{"formula": "diamond cubic elemental silicon", "case": "substitutional In, charge 0, spin 1/2, about Cs symmetry, nucleus: Si with 4 Si at 2.35 to 2.36 Å, 6.14 Å from the atom with the most spin, mean of 2 alike", "xc": "HSE06 hybrid DFT", "remark": "the cell is far too small for this state", "integrated spin magnetization in the atom's Voronoi volume [electrons]": 0.022, "PAW-sphere p spin population of the atom [electrons]": 0.010, "Nd↑ − Nd↓ in the atom's PAW sphere [electrons]": 0.001}
{"formula": "monoclinic hafnium dioxide", "sg": "P2₁/c, no. 14", "case": "O vacancy complexed with a Ti-on-Hf substitution, charge -1, spin 1/2, on the O site with 3 Hf at a mean 2.08 Å, about C1 symmetry, nucleus: Ti with 6 O at 2.04 to 2.41 Å, part of the defect and with the most spin", "xc": "HSE06 hybrid DFT", "integrated spin magnetization in the atom's Voronoi volume [electrons]": 1.056, "Ns↑ − Ns↓ in the atom's PAW sphere [electrons]": 0.011, "PAW-sphere p spin population of the atom [electrons]": 0.010, "Nd↑ − Nd↓ in the atom's PAW sphere [electrons]": 0.955}
{"formula": "α-quartz silicon(IV) oxide", "sg": "P3₂21, no. 154", "case": "Ag in an interstitial position, charge +2, spin 1/2, about C2 symmetry, nucleus: Si with 4 O at 1.58 to 1.69 Å, 2.89 Å from the atom with the most spin, mean of 2 alike", "xc": "PBEsol on HSE06 geometries", "integrated spin magnetization in the atom's Voronoi volume [electrons]": 0.000}
{"formula": "4H-SiC", "sg": "P63mc", "case": "vacancy of Si next to interstitial F, 4H polytype, charge -1, spin 1, on the hexagonal site of Si, about Cs symmetry, nucleus: Si with 4 C at 1.82 to 1.90 Å, 1.82 Å from the atom with the most spin, mean of 4 alike", "xc": "PBEsol on HSE06 geometries", "integrated spin magnetization in the atom's Voronoi volume [electrons]": 0.010}